monolayer WS2, one impact of a neutral 25 eV Ar atom, normal incidence, impact parameter 0.49 Å to a topmost S and 1.42 Å to W at 1.6 Å below the top, T = 0 K, at maximum force on the projectile by PBEsol on r²SCAN geometries (remark: not checked against measurements; one trajectory, not a mean) => relative potential energy (reference: substrate at rest, projectile far from the surface) 11.25 eV
initially bare monoclinic HfO2(-111), after adding 5.3 HF per nm², one impact of a neutral 25 eV Ar atom, perpendicular impact, aimed 1.68 Å laterally from a H atom 0.8 Å beneath the top and 1.51 Å from an O atom 1.7 Å beneath the top, 0 K slab, at the instant of greatest force on the projectile by PBEsol on r²SCAN geometries (remark: not checked against measurements; one trajectory, not a mean) => relative potential energy (reference: substrate at rest, projectile far from the surface) 18.68 eV
α-cristobalite SiO2(101) with 4.9 single silanols per nm², one impact of a neutral 50 eV Ar atom, incident along the normal, aimed at a point 0.1 Å from the highest Si atom, on a line that passes 0.87 Å from O at the top and 1.68 Å from H 0.1 Å above the top, slab at 0 K, at the moment of the greatest force on the projectile by PBEsol on r²SCAN geometries (remark: not checked against measurements; one trajectory, not a mean) => relative potential energy (reference: substrate at rest, projectile far from the surface) 15.71 eV
rearranged form of amorphous Si3N4 with F and NH, one impact of a neutral 5 eV H atom, incident along the normal, aimed at a point 0.1 Å from the highest Si atom, on a line that passes 0.69 Å from F 0.6 Å above the top and 0.10 Å from Si 0.8 Å below the top, slab at 0 K, at the moment of the greatest force on the projectile by r²SCAN+rVV10 on r²SCAN geometries (remark: not checked against measurements; one trajectory, not a mean; a learned potential made the glass) => relative potential energy (reference: substrate at rest, projectile far from the surface) 3.78 eV
bare Cu(111), one impact of a neutral 50 eV Ar atom, incident at 55° from the normal, on a line that passes 1.03 Å from Cu at the top and 1.82 Å from Cu at the top, slab at 0 K, at the moment of the greatest force on the projectile by r²SCAN+rVV10 on r²SCAN geometries (remark: not checked against measurements; one trajectory, not a mean) => relative potential energy (reference: substrate at rest, projectile far from the surface) 13.42 eV
F-modified Si(100) (13.5 F nm⁻² added to the bare p(2×2) buckled-dimer reconstruction), one impact of a neutral 50 eV Ar atom, incident at 30° from the normal, on a line that passes 1.53 Å from F 1.0 Å above the top and 1.74 Å from F 0.9 Å above the top, slab at 0 K, at the moment of the greatest force on the projectile by r²SCAN+rVV10 on r²SCAN geometries (remark: not checked against measurements; one trajectory, not a mean) => relative potential energy (reference: substrate at rest, projectile far from the surface) 17.80 eV
initially bare TiN(100), after 5.6 exchanges per nm² of N for O, one impact of a neutral 25 eV Ar atom, incident along the normal, on a line that passes 1.02 Å from O at the top and 1.35 Å from Ti 0.2 Å below the top, slab at 0 K, at the moment of the greatest force on the projectile by r²SCAN+rVV10 on r²SCAN geometries (remark: not checked against measurements; one trajectory, not a mean) => relative potential energy (reference: substrate at rest, projectile far from the surface) 11.90 eV
monolayer WSe2, one impact of a neutral 25 eV Ar atom, perpendicular incidence, impact site 0.1 Å from the centre of the largest hollow among the top atoms, path missing one top Se by 1.81 Å and another top Se by 1.94 Å, slab temperature 0 K, at the time of peak projectile force by PBEsol on r²SCAN geometries (remark: not checked against measurements; one trajectory, not a mean) => relative potential energy (reference: substrate at rest, projectile far from the surface) 11.08 eV
monolayer of MoS2, one impact of a neutral 25 eV Cl atom, incident along the normal, on a line that passes 1.44 Å from S at the top and 1.89 Å from S at the top, slab at 0 K, at the moment of the greatest force on the projectile by RPBE on r²SCAN geometries (remark: not checked against measurements; one trajectory, not a mean) => relative potential energy (reference: substrate at rest, projectile far from the surface) 10.25 eV
self-supported h-BN sheet one atomic layer thick, one impact of a neutral 25 eV Kr atom, incident along the normal, aimed at a point 0.1 Å from the highest B atom, on a line that passes 0.10 Å from B at the top and 1.38 Å from N at the top, slab at 0 K, at the moment of the greatest force on the projectile by RPBE on r²SCAN geometries (remark: not checked against measurements; one trajectory, not a mean) => relative potential energy (reference: substrate at rest, projectile far from the surface) 10.26 eV
F-dosed clean W(110), 14.2 F atoms/nm², one impact of a neutral 15 eV Ar atom, incident along the normal, on a line that passes 1.68 Å from F 1.6 Å above the top and 1.37 Å from F 1.3 Å above the top, slab at 0 K, at the moment of the greatest force on the projectile by RPBE on r²SCAN geometries (remark: not checked against measurements; one trajectory, not a mean) => relative potential energy (reference: substrate at rest, projectile far from the surface) 9.88 eV
OH-covered α-Al2O3(0001), 15.3 bridging OH per nm², one impact of a neutral 50 eV Ar atom, 0° incidence, line of flight 1.44 Å from H located 0.8 Å above the top and 0.95 Å from O located at the top, surface temperature 0 K, at the frame of greatest force on the projectile by r²SCAN+rVV10 on r²SCAN geometries (remark: not checked against measurements; one trajectory, not a mean) => relative potential energy (reference: substrate at rest, projectile far from the surface) 12.29 eV
bare Si0.5Ge0.5(100)-p(2×2) with asymmetric dimers, one impact of a neutral 35 eV Ar atom, incident along the normal, aimed at a point 0.1 Å from the highest atom, which is Ge, on a line that passes 0.09 Å from Ge at the top and 1.84 Å from Ge 1.7 Å below the top, slab at 0 K, at the moment of the greatest force on the projectile by r²SCAN+rVV10 on r²SCAN geometries (remark: not checked against measurements; one trajectory, not a mean) => relative potential energy (reference: substrate at rest, projectile far from the surface) 22.09 eV
bare germanium (100) with p(2×2) dimer buckling, one impact of a neutral 25 eV Ar atom, θ_i = 0°, b = 1.00 Å from Ge at −1.6 Å and 1.57 Å from Ge at −3.0 Å relative to the top, T_slab = 0 K, at max force on the projectile by DFT-r2SCAN (remark: not checked against measurements; one trajectory, not a mean) => relative potential energy (reference: substrate at rest, projectile far from the surface) 11.21 eV